Computed values

compound, system, theory, remark, result
"loss of one F atom from adsorbed SiFI to the surface, forming SiI* and F*, on Si-terminated WSi2(112) in the tetragonal phase", -, harmonic transition-state theory on optB88-vdW//rev-vdW-DF2, the same calculation in rev-vdW-DF2 missed its lab check on barriers, "log10 of the forward rate constant in s⁻¹ (200 °C) 4.9; log10 of the forward rate constant in s⁻¹ (300 °C) 6.3; log10 of the forward rate constant in s⁻¹ (400 °C) 7.3; log10 of the backward rate constant in s⁻¹ (300 °C, per site at unit coverages) 3.7"
the reaction SiBr3* → SiBr2* + Br* on Si-terminated NbSi2(10-12), -, harmonic transition-state theory on optB88-vdW//rev-vdW-DF2, the same calculation in rev-vdW-DF2 missed its lab check on barriers; no saddle was found on the path, "log10 of the forward rate constant in s⁻¹ (200 °C) 11.9; log10 of the forward rate constant in s⁻¹ (300 °C) 12.2; log10 of the forward rate constant in s⁻¹ (400 °C) 12.4; log10 of the backward rate constant in s⁻¹ (300 °C, per site at unit coverages) 9.0"
the reaction CHCCH* → CHC* + CH* on Ru(10-11), -, harmonic transition-state theory on rev-vdW-DF2, "this method missed its lab check on barriers; no saddle, as the path falls straight to the products", "log10 of the forward rate constant in s⁻¹ (200 °C) 5.1; log10 of the forward rate constant in s⁻¹ (300 °C) 6.5; log10 of the forward rate constant in s⁻¹ (400 °C) 7.5; log10 of the backward rate constant in s⁻¹ (300 °C, per site at unit coverages) -0.6"
MoO2I2(ads) → MoOI2(ads) + O(ads) on the Mo(110) surface, -, harmonic transition-state theory on RPBE//rev-vdW-DF2, it probably has a faster way to split, "log10 of the forward rate constant in s⁻¹ (200 °C) 8.9; log10 of the forward rate constant in s⁻¹ (300 °C) 9.6; log10 of the forward rate constant in s⁻¹ (400 °C) 10.1; log10 of the backward rate constant in s⁻¹ (300 °C, per site at unit coverages) 6.4; log10 of the reaction probability per collision from the gas (300 °C) 0.0"
"surface reaction SiHF3_ads → SiF3_ads + H_ads on CoSi(100), Co/Si termination", -, harmonic transition-state theory on r2SCAN+rVV10//rev-vdW-DF2, the same calculation in rev-vdW-DF2 missed its lab check on barriers; the slab's lower magnetic state isn't used, "log10 of the forward rate constant in s⁻¹ (200 °C) 11.2; log10 of the forward rate constant in s⁻¹ (300 °C) 11.6; log10 of the forward rate constant in s⁻¹ (400 °C) 11.9; log10 of the backward rate constant in s⁻¹ (300 °C, per site at unit coverages) 11.9; log10 of the reaction probability per collision from the gas (300 °C) 0.0"
cyclo[CH2CH2CH2CH2CH2](a) → cyclo[CH2CH2CH2CH2CH](a) + H(a) step on a RuAl(100) slab with Al termination, -, harmonic transition-state theory on RPBE//rev-vdW-DF2, "the reactant is unbound in this method, so this means little", log10 of the forward rate constant in s⁻¹ (200 °C) -3.3; log10 of the forward rate constant in s⁻¹ (300 °C) -0.7; log10 of the forward rate constant in s⁻¹ (400 °C) 1.1
elementary step Al(N(CH3)2)3* + TaI5* → Al(N(CH3)2)3I* + TaI4* over Al3Ta(110) with Al termination, -, harmonic transition-state theory on optB88-vdW//rev-vdW-DF2, the same calculation in rev-vdW-DF2 missed its lab check on barriers, "log10 of the forward rate constant in s⁻¹ (200 °C, per site at unit coverages) 2.7; log10 of the forward rate constant in s⁻¹ (300 °C, per site at unit coverages) 4.5; log10 of the forward rate constant in s⁻¹ (400 °C, per site at unit coverages) 5.7; log10 of the backward rate constant in s⁻¹ (300 °C, per site at unit coverages) -1.5"
reaction AlCpI* → Al(Cp)* + I* on Al-terminated Al3Ti(110), -, harmonic transition-state theory on rev-vdW-DF2, "this method missed its lab check on barriers; only an estimate, as no saddle converged", "log10 of the forward rate constant in s⁻¹ (200 °C) 9.1; log10 of the forward rate constant in s⁻¹ (300 °C) 9.7; log10 of the forward rate constant in s⁻¹ (400 °C) 10.0; log10 of the backward rate constant in s⁻¹ (300 °C, per site at unit coverages) 10.3"
reaction acac* + HI* → Hacac* + I* on Ni(111), "Hacac: acetylacetone (enol), acac: acetylacetonate", harmonic transition-state theory on RPBE//rev-vdW-DF2, -, "log10 of the forward rate constant in s⁻¹ (200 °C, per site at unit coverages) 11.4; log10 of the forward rate constant in s⁻¹ (300 °C, per site at unit coverages) 11.7; log10 of the forward rate constant in s⁻¹ (400 °C, per site at unit coverages) 11.8; log10 of the backward rate constant in s⁻¹ (300 °C, per site at unit coverages) -1.0"
the reaction Ta(CH3)3Cl2* → Ta(CH3)2Cl2* + CH3* on Si-terminated TaSi2(10-12), -, harmonic transition-state theory on rev-vdW-DF2, this method missed its lab check on barriers, log10 of the forward rate constant in s⁻¹ (200 °C) 10.2; log10 of the forward rate constant in s⁻¹ (300 °C) 10.8; log10 of the forward rate constant in s⁻¹ (400 °C) 11.2; log10 of the reaction probability per collision from the gas (300 °C) -0.6
"AlCl3* dissociation to AlCl2* + Cl* over Cu-precovered (21.9 nm⁻²), Al-terminated θ-CuAl2(001)", lateral cell area: 1.46 nm², harmonic transition-state theory on optB88-vdW//rev-vdW-DF2, "the same calculation in rev-vdW-DF2 missed its lab check on clean surfaces' barriers; the surface itself rearranges; the layer rearranges into a lower form than its reference; an adsorbed state may be short-lived; the layer has a lower arrangement that the search missed; the barrier may be too high, as the path starts above the reactants' lowest state; the saddle has no imaginary mode on a rigid slab; counts from the reactant's rearranged layer; the top may be too high, as its layer is in a higher form than the reactant's; the layer is metastable; the saddle is mainly another motion than the bond's breaking; may be too fast, as any rise to the separated fragments isn't counted", log10 of the forward rate constant in s⁻¹ (200 °C) 1.3; log10 of the forward rate constant in s⁻¹ (300 °C) 3.3; log10 of the forward rate constant in s⁻¹ (400 °C) 4.6
the reaction CH3C(CH2)(CH3)NH2* → CH3C(CH)(CH3)NH2* + H* on Rh(111), -, harmonic transition-state theory on optB88-vdW//rev-vdW-DF2, the same calculation in rev-vdW-DF2 missed its lab check on barriers, "log10 of the forward rate constant in s⁻¹ (200 °C) 9.2; log10 of the forward rate constant in s⁻¹ (300 °C) 9.9; log10 of the forward rate constant in s⁻¹ (400 °C) 10.3; log10 of the backward rate constant in s⁻¹ (300 °C, per site at unit coverages) 7.6"
CH3NHC(ads) → CH3NC(ads) + H(ads) on the Co(0001) surface, -, harmonic transition-state theory on rev-vdW-DF2, this method missed its lab check on barriers, "log10 of the forward rate constant in s⁻¹ (200 °C) 2.0; log10 of the forward rate constant in s⁻¹ (300 °C) 3.8; log10 of the forward rate constant in s⁻¹ (400 °C) 5.1; log10 of the backward rate constant in s⁻¹ (300 °C, per site at unit coverages) 3.0"
reaction Si2H6* → SiH3SiH2* + H* on Si-terminated CoSi2(111) precovered with 3.6 CO per nm², lateral cell area: 1.12 nm², harmonic transition-state theory on rev-vdW-DF2, this method missed its lab check on clean surfaces' barriers, "log10 of the forward rate constant in s⁻¹ (200 °C) 6.3; log10 of the forward rate constant in s⁻¹ (300 °C) 7.2; log10 of the forward rate constant in s⁻¹ (400 °C) 7.8; log10 of the backward rate constant in s⁻¹ (300 °C, per site at unit coverages) 3.5; log10 of the reaction probability per collision from the gas (300 °C, if the layer doesn't block it) -4.9"
"MoSi2(112) surface reaction cyclo[CH2CH2CH2CH2CHCH]* → cyclo[CH2CH2CH2CHCHCH]* + H* (tetragonal crystal structure, silicon termination)", -, harmonic transition-state theory on r2SCAN+rVV10//rev-vdW-DF2, the same calculation in rev-vdW-DF2 missed its lab check on barriers, "log10 of the forward rate constant in s⁻¹ (200 °C) 5.3; log10 of the forward rate constant in s⁻¹ (300 °C) 6.8; log10 of the forward rate constant in s⁻¹ (400 °C) 7.8; log10 of the backward rate constant in s⁻¹ (300 °C, per site at unit coverages) 4.8; log10 of the reaction probability per collision from the gas (300 °C) 0.0"
the reaction SiF* + H* → HF* + Si* on Ni/Si-terminated NiSi(111), -, harmonic transition-state theory on optB88-vdW//rev-vdW-DF2, the same calculation in rev-vdW-DF2 missed its lab check on barriers, "log10 of the forward rate constant in s⁻¹ (200 °C, per site at unit coverages) -10.4; log10 of the forward rate constant in s⁻¹ (300 °C, per site at unit coverages) -6.3; log10 of the forward rate constant in s⁻¹ (400 °C, per site at unit coverages) -3.5; log10 of the backward rate constant in s⁻¹ (300 °C, per site at unit coverages) 8.2"